Q: What does r2SCAN+rVV10 give for HgZn2Se3 [Cc]?
A: The density is 6.45 g/cm³, the energy above competing phases is 15 meV/atom and the cohesive energy is 2.66 eV/atom.

Q: What does r2SCAN+U give for Bi2CuFeO6 [P2_1/c]?
A: The net moment is 0.3 μB per atom.

Q: What does r2SCAN meta-GGA give for K4SnO4(1 0 1) [P-1]?
A: The surface energy is 0.4 J/m².

Task: estimate the AMSET without the carriers' screening of phonons (r2SCAN's bands fitted to HSE06's, with spin-orbit coupling) result for ZnBe3Te4 [P-43m].
Answer: mobility of electrons at 600 K by AMSET 53 cm²/(V s), peak power factor with electrons at 600 K by AMSET 37.3 μW/(cm K²), Seebeck coefficient with 10¹⁹ electrons per cm³ at 600 K by AMSET -432 μV/K, peak figure of merit with electrons at 600 K for an assumed lattice 1.10, mobility of electrons at 600 K by AMSET along the second-best axis 53 cm²/(V s) and rate at which polar phonons scatter electrons in the pure crystal at 600 K 59.8 per ps

Task: estimate the r2SCAN meta-GGA result for Cs3P7 [P4_1].
Answer: bulk modulus 12 GPa

Task: estimate the r2SCAN meta-GGA result for Ca3ZnS4 [P-43m].
Answer: net moment 0.0 μB per atom

Q: What does r2SCAN meta-GGA give for ReAlGe [I4mm]?
A: The energy of formation is -0.2 eV per atom.

Q: What does r2SCAN meta-GGA give for NaC10NF14(1 0 0) [P-1] (remark: perhaps lowered by a distortion)?
A: The surface energy is 0.0 J/m².